Computed values

Si in Fd-3m, three-layer twin on (111), two interfaces together, periodic repeat of 57 Å by HSE06 on r2SCAN geometries (remark: not checked against measurements; a shift away from the gap comes only from the repetition) -> calculated bandgap narrowing 0.014 eV, VBM shift relative to the perfect crystal 0.044 eV, conduction band minimum relative to that of the pristine bulk 0.030 eV
bare monoclinic HfO2(-111), band of the symmetric Si-C stretch of CH3 bonded to Si (one mode per cell) at the reacting site after the step SiMe3(NMe2) → SiMe3* + NMe2*, 1.3 nm² cell by r2SCAN+rVV10 (remark: not checked against measurements; the product may have lower forms) -> infrared band strength per cell for out-of-plane polarisation 0.2 km/mol
Ti in P6_3/mmc, vacancy-trapped oxygen, O coordinated by 5 Ti by r2SCAN meta-GGA -> nearest O–Ti separation 2.03 Å, distance from O to the nearest occupied ideal Ti lattice site 2.00 Å, d(O–nearest vacant Ti site) 2.1 Å
splitting of surface-bound SiHOC(CH3)(CHC(CH3)(O)) into surface-bound acac and SiH fragments on the RuSi(110) slab (structure type CsCl) terminated by Ru and Si, acac: acetylacetonate by RPBE//rev-vdW-DF2 (remark: not checked against measurements) -> reaction energy for separately adsorbed reactants and products 0.42 eV